Computed values

Crystal, Case, Method, Remark, Result
single adatom of Mo on Cu(111) with one quarter of its top-layer sites taken by Pd, -, transition-state theory on PBEsol with r2SCAN+rVV10's prefactor, not checked against measurements; the added element's arrangement is assumed, jump rate per path along the easiest diffusion direction at 25 °C 7.9e+09 s⁻¹; jump rate per path along the easiest diffusion direction at 100 °C 2.1e+10 s⁻¹
monoclinic P21/c Hf0.5Zr0.5O2, "clamped to the polar phase's (111) plane at +3% biaxial strain, in its own lowest orientation, one quasi-random Hf16Zr16O64 cell", r2SCAN, not checked against measurements, short lattice constant of the pseudocubic cell 4.991 Å; intermediate-length cell edge in the pseudocubic setting 5.162 Å; long-axis lattice parameter of the pseudocubic cell 5.351 Å